Calculated properties

compound; case; method; remark; result
surface reaction MoO₂Cl₂_ads → MoO₂Cl_ads + Cl_ads on Mo(321) with 7.2 × 10¹⁴ cm⁻² of preadsorbed CO; simulation cell of 1.11 nm² in the surface plane; r2SCAN+rVV10//rev-vdW-DF2; "the same calculation in rev-vdW-DF2 missed its lab check on clean surfaces' barriers; the barrier may be too high, as the path starts above the reactants' lowest state; the surface itself rearranges; the layer rearranges into a higher form than its reference, and a lower one may exist"; apparent activation energy relative to the gas-phase reactant -4.15 eV
the reaction Cu(hfac)2* → Cu(hfac)* + hfac* on Al-terminated θ-CuAl2(001) precovered with 10.9 H per nm²; 1.83 nm² cell, hfac: hexafluoroacetylacetonate; r2SCAN+rVV10//rev-vdW-DF2; "the same calculation in rev-vdW-DF2 missed its lab check on clean surfaces' barriers; the saddle has no imaginary mode on a rigid slab; the surface itself rearranges; the layer rearranges into a higher form than its reference, and a lower one may exist"; "apparent activation energy relative to the gas-phase reactant -4.88 eV; transition-state energy relative to that on the clean surface, both referenced to the gas phase 1.09 eV"
the reaction Rh(acac)(CO)2* → Rh(acac)(CO)* + CO* on Rh(111) precovered with 5.1 C2H5 per nm²; 1.57 nm² cell, acac: acetylacetonate; RPBE//rev-vdW-DF2; -; "apparent activation energy relative to the gas-phase reactant 1.76 eV; transition-state energy relative to that on the clean surface, both referenced to the gas phase 2.20 eV"
the reaction SiH2Cl2* → SiH2Cl* + Cl* on Si-terminated IrSi(011) (axes b < a < c) precovered with 5.1 F per nm²; 1.57 nm² cell; rev-vdW-DF2; "this method missed its lab check on clean surfaces' barriers; any barrier to entering the layer is left out; only an estimate, as no saddle converged"; apparent activation energy relative to the gas-phase reactant 0.11 eV
I loss from SiH₂I₂* to give SiH₂I* and I* on the Si-terminated (101̄2) facet of TaSi₂ already carrying 7.9 Br adatoms per nm²; simulation cell of 1.53 nm² in the surface plane; rev-vdW-DF2; "this method missed its lab check on clean surfaces' barriers; the layer has a lower arrangement that the search missed; the surface itself rearranges; the layer rearranges into a higher form than its reference, and a lower one may exist; may include a further rebuilding of the surface; only an estimate, as no saddle converged"; apparent activation energy relative to the gas-phase reactant 2.07 eV
SiH₄* dissociation to SiH₃* + H* over F-precovered (15.4 nm⁻²), Si-terminated C54-TiSi₂(111); simulation cell of 1.36 nm² in the surface plane; r2SCAN+rVV10//rev-vdW-DF2; "the same calculation in rev-vdW-DF2 missed its lab check on clean surfaces' barriers; the layer has a lower arrangement that the search missed; the surface itself rearranges; counts from the reactant's rearranged layer; may include a further rebuilding of the surface; the barrier may be too low, as DFT didn't follow the whole path"; apparent activation energy relative to the gas-phase reactant 1.05 eV
Ir(acac)(CO)₂(ads) → Ir(CO)₂(ads) + acac(ads) on Ir(111) at a precoverage of 7.4 O nm⁻²; 1.61 nm² cell, acac: acetylacetonate; RPBE//rev-vdW-DF2; "the barrier may be far too high, as the path may not begin at the reactant's lowest pose; DFT didn't follow the whole path"; "apparent activation energy relative to the gas-phase reactant 2.32 eV; transition-state energy relative to that on the clean surface, both referenced to the gas phase 1.82 eV"
HCOOH* → COOH* + H* on Ru(0001) with 1.3 nm⁻² of preadsorbed 1,3-cyclohexadiene; 1.59 nm² cell, chd: 1,3-cyclohexadiene; RPBE//rev-vdW-DF2; "the search may have missed a lower arrangement of the layer; any barrier to entering the layer is left out"; apparent activation energy relative to the gas-phase reactant 0.42 eV
reaction Co(CO)₄* → Co(CO)₃* + CO* on Co/Si-terminated CoSi(100) precovered with 3.4 CO per nm²; simulation cell of 1.17 nm² in the surface plane; rev-vdW-DF2; "this method missed its lab check on clean surfaces' barriers; only an estimate, as no saddle converged"; apparent activation energy relative to the gas-phase reactant -2.63 eV
SiHCl₃* → SiCl₃* + H* step on Si-terminated t-MoSi₂(112) at a CO precoverage of 8.1 nm⁻²; simulation cell of 1.24 nm² in the surface plane; r2SCAN+rVV10//rev-vdW-DF2; "the same calculation in rev-vdW-DF2 missed its lab check on clean surfaces' barriers; the layer has a lower arrangement that the search missed; the surface itself rearranges; counts from the reactant's rearranged layer; the top may be too high, as its layer is in a higher form than the reactant's; may include a further rebuilding of the surface; any barrier to entering the layer is left out; only an estimate, as no saddle converged"; apparent activation energy relative to the gas-phase reactant 0.38 eV
reaction Al(C2H5)3* → Al(C2H5)2* + C2H5* on Al-terminated γ-TiAl(110) precovered with 8.8 Cl per nm²; simulation cell of 1.37 nm² in the surface plane; optB88-vdW//rev-vdW-DF2; "the same calculation in rev-vdW-DF2 missed its lab check on clean surfaces' barriers; the surface itself rearranges; counts from the reactant's rearranged layer; the top may be too high, as its layer is in a higher form than the reactant's; the search may have missed a lower arrangement of the layer; may include a further rebuilding of the surface; the layer is metastable; any barrier to entering the layer is left out"; apparent activation energy relative to the gas-phase reactant -0.45 eV
reaction Ru(dmbd)(CO)3* → Ru(dmbd)(CO)2* + CO* on Al-terminated RuAl(100) precovered with 1.9 CH3CH(CH2)CH3 per nm²; 1.61 nm² cell, dmbd: 2,3-dimethylbutadiene; optB88-vdW//rev-vdW-DF2; "the same calculation in rev-vdW-DF2 missed its lab check on clean surfaces' barriers; the saddle has no imaginary mode on a rigid slab; any barrier to entering the layer is left out"; apparent activation energy relative to the gas-phase reactant -1.11 eV
the reaction Al(N(CH3)2)2(Cp)* → Al(N(CH3)2)(Cp)* + N(CH3)2* on Al-terminated NiAl(100); -; RPBE//rev-vdW-DF2; -; apparent activation energy relative to the gas-phase reactant -1.21 eV
the reaction ScCp3* → ScCp2* + (Cp)* on Al/Sc-terminated Al3Sc(111) precovered with 10.3 Sc per nm²; 2.03 nm² cell; r2SCAN+rVV10//rev-vdW-DF2; "the same calculation in rev-vdW-DF2 missed its lab check on clean surfaces' barriers; may include the slab's own magnetism; the program warned about an electronic state; only an estimate, as no saddle converged"; apparent activation energy relative to the gas-phase reactant -3.72 eV